The reaction Ru(chd)(CO)3 → Ru(chd)(CO)2* + CO (Ru(chd)(CO)3 = tricarbonyl(1,3-cyclohexadiene)ruthenium) at a full inhibitor layer of bis(dimethylamino)dimethylsilane (bound by SiMe2(NMe2)2 + H* → SiC4H12N* + C2H7N; 0.7 per nm²) on methylated amorphous SiO2 (a model of SiOCH), with 2.8 Si-CH3 and 1.4 OH per nm² (1.45 nm² cell, gas at 10 Pa) was studied in transition-state theory on rev-vdW-DF2//r²SCAN+rVV10 (remark: not checked against measurements; a spectator ligand has slipped on or left its metal; from a constrained structure, not a true saddle; one patch of a glass that a learned potential made; the constraint may raise the top; the slab may have a lower form; the true top may be higher; with estimated vibrations), where its log10 of the rate constant of the reaction from the adsorbed state in s⁻¹ (250 °C) equals -11.0. The reaction O-H* + MoO2Cl2 → O-MoO2Cl* + HCl at a full inhibitor layer of aniline (bound by aniline + OH* → C6H6N* + H2O; 2.7 per nm²), less one molecule per cell, on amorphous TiO2 with 4.1 OH per nm² (1.46 nm² cell, gas at 10 Pa) was studied in transition-state theory on HSE06-D3(BJ)//r²SCAN+rVV10 (remark: not checked against measurements; one patch of a glass that a learned potential made; with estimated vibrations), where its log10 of the rate constant of the reaction from the adsorbed state in s⁻¹ (400 °C) equals 6.4. Within transition-state theory on rev-vdW-DF2//r²SCAN+rVV10, the reaction [C5H7O2]* + WF6 → F* + [C5H7O2]WF5* at a full inhibitor layer of acetylacetone (enol) (bound by Hacac → C5H7O2* + ½ H2; 3.4 per nm²), less one molecule per cell, on TiN(100) (clean surface) (in-plane cell area 1.78 nm², pressure of the gas 10 Pa) (remark: not checked against measurements; from a constrained structure, not a true saddle; its electronic state is in doubt; the adsorbed precursor is ionized, so this holds only at about one per cell; with estimated vibrations) is found to have a log10 of the rate constant of the reaction from the adsorbed state in s⁻¹ (400 °C) of 5.1. Within transition-state theory on HSE06-D3(BJ)//r²SCAN+rVV10, the reaction O-H* + HfCp2Cl2 → O-Hf(C5H5)Cl2* + CpH (HfCp2Cl2 = dichlorobis(cyclopentadienyl)hafnium) at a full inhibitor layer of (dimethylamino)trimethylsilane (bound by SiMe3(NMe2) + H* → SiC3H9* + C2H7N; 2.5 per nm²), less one molecule per cell, on amorphous HfO<sub>2</sub> with 6.7 OH per 100 Å² of surface (in-plane cell area 1.19 nm², pressure of the gas 10 Pa) (remark: not checked against measurements; from a constrained structure, not a true saddle; one patch of a glass that a learned potential made; with estimated vibrations) is found to have a log10 of the rate constant of the reaction from the adsorbed state in s⁻¹ (250 °C) of -13.1.